Simulation summary

| Compound | Symmetry | System | Functional | V/N [Å^3/atom] |
|---|---|---|---|---|
| Ga2PAs | P3m1 | +3% biaxial strain in the (0001) plane | PET-OMAD-S (machine-learned potential) | 22.4 |
| Ni6AuCu2Sn3 | Immm | -2% biaxial strain in the (100) plane | GGA-PBEsol | 13.1 |